PBEsol on HSE06 geometries run on MgO (Fm-3m), Pb substitutional on Mg (Pb_Mg), charge +1, spin 1/2, about Oh symmetry, nucleus: Mg with 6 O at 2.06 to 2.16 Å, 3.06 Å from the atom with the most spin, mean of 12 alike (remark: the isotropic part lacks core polarization) finished: ²⁵Mg isotropic hyperfine coupling constant = 0.54 MHz, ²⁵Mg axial hyperfine parameter b (A∥ = a + 2b) = -0.07 MHz